At the DFT (PBEsol) level, MgBi2 (space group C2/m) shows an a-axis length of 11.37 Å, a lattice constant b of 3.423 Å, a c lattice constant of 9.561 Å, a crystal density of 8.776 g/cm^3, a ⟨d_NN⟩ of 3.077 Å and a lattice angle β of the conventional cell of 115.9 °.